Simulation summary

compound	space group	case	method	remark	result	lab value
FeNiP	P-62m	-	DFT (r2SCAN)	-	average DOS within approximately ±0.4 eV of the Fermi level 0.601 states/eV per atom; spin polarisation near the Fermi level -30.47 %; maximum spin magnetic moment on a single atom 1.975 μ_B	-
SnWO4	I41md	-	DFT (r2SCAN)	-	E_form -1.80 eV atom⁻¹	SnWO4 (phase not stated): formation enthalpy -1163 kJ/mol (298 K)
ordered Ge0.5Si2.5N4	Pm	substitutional Al on the Si site (site 1 of 5), 20% Al-doped	DFT (PBE)	doubtful: the moment doesn't fit the electron count, so bands are partly filled on this k-mesh	net spin magnetisation per cell 0.596 μ_B; maximum spin magnetic moment on a single atom 0.247 μ_B	-
Zr3Ta2C5	R-3m	-	WC	-	average DOS within approximately ±0.4 eV of the Fermi level 0.268 states/eV per atom	-